Computed values

crystal & symmetry & functional & volume [Å³/atom] \\
\hline
GaTaO4 & I41/amd & AM05 & 11.1 \\